Computed values

Task: estimate the r²SCAN+rVV10 result for the reaction O-VOCl2* + H2O + H2O → O-VOCl(OH)* + HCl + H2O (co-reactant's ligand exchange; following O-H* + VOCl3 → O-VOCl2* + HCl; the grafted V is bonded to one O of the surface) on OH-terminated α-cristobalite SiO$_2$(101), 4.9 single SiOH/nm² (1.63 nm² cell).
Answer: product-state bond length of the newly formed V–O bond 1.73 angstrom

Q: What does r²SCAN+rVV10 give for polar orthorhombic (Pca21) HfO2 with Al on 12.5% of the cation sites and Mo on 6.25% of the cation sites (stress-free, one quasi-random Hf26Al4Mo2O64 cell, uniform polarization reversal with the polar and spacer layers swapping roles) (remark: not checked against measurements)?
A: The ferroelectric switching barrier is 16.6 meV per formula unit, the ΔE(reversed − initial), same dopant site occupancy is -20.3 meV per formula unit and the half of the polarisation reversal 2P_s along the c-axis is 34.5 μC cm⁻².

Task: estimate the HSE06 hybrid DFT result for a vanadium dopant on a C site in Si$_2$CN$_4$ (Aea2, orthorhombic).
Answer: minimum V–N interatomic distance in charge state -2 1.72 angstrom, distance of the V atom from the lattice site, charge -2 1.17 angstrom, minimum V–N interatomic distance in charge state -3 1.68 angstrom, distance of the V atom from the lattice site, charge -3 1.27 angstrom, minimum V–N interatomic distance in charge state -4 1.73 angstrom and distance of the V atom from the lattice site, charge -4 1.21 angstrom

Q: What does DFT (PBEsol) give for a single Cu adatom on Au(111) under 1.5% of biaxial compression (remark: not checked against measurements)?
A: The lowest-barrier direction's hop activation energy is 0.124 eV.

Task: estimate the HSE06 hybrid DFT result for the Cu-S pair ($\mathrm{Cu_{i}}$–$\mathrm{S_{O}}$) in monoclinic HfO$_2$ (P2$_1$/c, monoclinic) (charge +2, spin 1/2, on the O site with 3 Hf at a mean 2.08 Å, about C1 symmetry, nucleus: O with 1 Cu at 1.91 Å and 3 Hf at 2.16 to 2.20 Å, 1.91 Å from the atom with the most spin).
Answer: a$_{iso}$(¹⁷O) -47.6 MHz, anisotropic part b of the ¹⁷O hyperfine interaction (A∥ = a$_{iso}$ + 2b) -19.0 MHz, ¹⁷O quadrupolar coupling constant C$_Q$ -3.31 MHz, quadrupole asymmetry parameter 0.78, spin-up minus spin-down electron count in the atom's Voronoi cell 0.107 electrons and PAW-sphere s spin population of the atom 0.006 electrons

Task: estimate the r²SCAN+rVV10 result for Ge-Ti co-doped m-Hf$_{0.5}$Zr$_{0.5}$O$_2$ (P21/c), 6.25 cat% Ge and 6.25 cat% Ti (stress-free, one quasi-random Hf14Zr14Ge2Ti2O64 cell).
Answer: mean Ti bond length 2.001 angstrom

Q: What does r2SCAN meta-GGA give for interstitial O near the interface of amorphous La2O3 on amorphous SiO2 (2.0 Å into the amorphous SiO2 from interface 1, bonded to 1 La + 1 O + 1 Si at charge 0, bonded to 2 Si at charge -2, Fermi level at the VBM of amorphous La2O3, against O2 molecules) (remark: one site in one model; not converged with the cell's size; not checked against measurements)?
A: The ΔH$_f$ (q = 0) is 1.12 eV.

Q: What does r²SCAN on HSE06 geometries give for the H-Ta pair ($\mathrm{H_{i}}$–$\mathrm{Ta_{Zr}}$) in monoclinic ZrO$_2$ (charge -1, spin 1/2, about C1 symmetry, nucleus: Zr with 7 O at 2.07 to 2.26 Å, 3.53 Å from the atom with the most spin) (remark: hardly checked against measurements for such a metal; the isotropic part is numerically unsure by about 3 MHz; the isotropic part lacks core polarization; in a test radical the isotropic part was over 25% off the all-electron value)?
A: The isotropic component of the ⁹¹Zr hyperfine tensor is -4.44 MHz.